Computed values

Compound, Case, Theory, Remark, Result
adsorbate-free W(110), "surface W atom (bonded to 10 W, and to N and Ta of the adsorbate; 0.2 Å above the adsorbate-free surface's top heavy atom) beside the adsorbed product of the step Ta(NMe2)5 → Ta(NMe2)4* + NMe2*, θ = 0.88 nm⁻²", RPBE ΔSCF on r2SCAN+rVV10 geometries, "its lab check passed, but had no case like this; the product may have lower forms", "W 4f7/2 binding energy (referenced to the Fermi level, calibrated to one measured line) 31.21 eV; ΔE_B(W 4f7/2) relative to the substrate line -0.18 eV"
adsorbate-free Mo(110), "W atom (in C10H24N3W; bonded to 3 N, and to Mo of the surface) of reacted W(NtBu)2(NMe2)2 (split into C10H24N3W (on Mo) and C2H6N (on Mo)), θ = 0.65 nm⁻²", PBEsol ΔSCF on r2SCAN+rVV10 geometries, "its lab check passed, but had no case like this; its calibration, in a metal, may not carry over; other products may be lower; less sure for a transition metal in a compound", "W 4f7/2 binding energy (referenced to the Fermi level, calibrated to one measured line) 31.83 eV"
adsorbate-free Cu(111), "W atom (in C5O5W; bonded to 5 C, and to 2 Cu of the surface) of the adsorbed product of the step W(CO)6 → W(CO)5* + CO*, θ = 1.14 nm⁻²", RPBE ΔSCF on r2SCAN+rVV10 geometries, "its lab check passed, but had no case like this; its calibration, in a metal, may not carry over; the product may have lower forms; less sure for a transition metal in a compound", "W 4f7/2 binding energy (referenced to the Fermi level, calibrated to one measured line) 31.29 eV"
adsorbate-free Ge(100) with buckled Ge-Ge dimers in a p(2×2) arrangement, "W atom (in C5O5W; bonded to 5 C, and to Ge of the surface) of reacted W(CO)6 (split into C5O5W (on Ge) and CO (on Ge)), θ = 0.78 nm⁻²", r2SCAN ΔSCF on r2SCAN+rVV10 geometries, "its lab check passed, but had no case like this; its calibration, in a metal, may not carry over; other products may be lower; less sure for a transition metal in a compound", "W 4f7/2 core-level binding energy (CLBE, from the surface's pre-adsorption vacuum level, aligned to one measured peak) 35.89 eV"
bare Al(111), "W atom (in F4W; bonded to 4 F, and to Al of the surface) of the adsorbed product of the step WF5* → WF4* + F* (earlier: WF6 dissociates at its bond to F), coverage 0.91 per nm²", PBEsol ΔSCF on r2SCAN+rVV10 geometries, "its lab check passed, but had no case like this; not fully relaxed in its magnetic state; may be in another magnetic state; its calibration, in a metal, may not carry over; the product may have lower forms; less sure for a transition metal in a compound", "W 4f7/2 binding energy (referenced to the Fermi level, calibrated to one measured line) 32.07 eV"
hydroxylated α-Al2O3(0001) (15.3 bridging OH/nm²), "W atom (in F4W; bonded to 4 F, and to 3 O of the surface) of the adsorbed product of the step O-H* + O-WF5* → (O)2WF4* + HF (earlier: WF6 binds at O-H and loses F as HF), θ = 0.73 nm⁻²", HSE06 ΔSCF on r2SCAN+rVV10 geometries, "its lab check passed, but had no case like this; its calibration, in a metal, may not carry over; the product may have lower forms; less sure, as electrons probably drifted into a level that the hole pulls down; functionals disagree widely; less sure for a transition metal in a compound", "W 4f7/2 core-level binding energy (CLBE, from the surface's pre-adsorption vacuum level, aligned to one measured peak) 41.22 eV"
bare Ta(110), "W atom (in C5O5W; bonded to 5 C, and to 2 Ta of the surface) of reacted W(CO)6 (split into C5O5W (on Ta) and CO (on Ta)), coverage 0.81 per nm²", PBEsol ΔSCF on r2SCAN+rVV10 geometries, "its lab check passed, but had no case like this; its calibration, in a metal, may not carry over; other products may be lower; less sure for a transition metal in a compound", "W 4f7/2 binding energy (referenced to the Fermi level, calibrated to one measured line) 31.22 eV"
amorphous SiO2 between W(110) electrodes with 1.8 more O per nm², W atom (bonded to 1 O at 2.16 Å and 8 W at 2.63 to 3.20 Å; 3.2 Å from the defect's centre; in the electrode's outer plane) at a W vacancy (in the electrode's outer plane) in a stack, r2SCAN ΔSCF, "atoms' shifts narrowly missed their lab check; one small model of the interface; the stack has a lower, rebuilt form", "W 4f7/2 BE (vs. E_F, calibrated to one measured line) 30.91 eV; W 4f CLS vs. the average BE in the defect-free electrode interior -0.20 eV"